amorphous InGaZnO<sub>4</sub> quenched at 3 K/ps, H atom (neighbours Ga at 1.54 Å (which has 3 O); nearest O at 2.37 and 2.49 Å) at an O vacancy holding one H (charge -1; as H on metal; the missing O was bonded to 2 Ga and 1 Zn; nearest metals Ga at 1.6 Å, Zn at 1.7 Å, Ga at 2.1 Å, Ga at 3.1 Å and Zn at 3.5 Å)
functional: r²SCAN
remark: such values missed their lab check, which had only other elements; a learned potential made the glass; it may ionize in a larger cell; metals trap two of the electrons, and in HSE06 such forms are almost never as stable as charge +1
²H NMR quadrupolar coupling parameter C_Q: 0.077 MHz
η (EFG): 0.12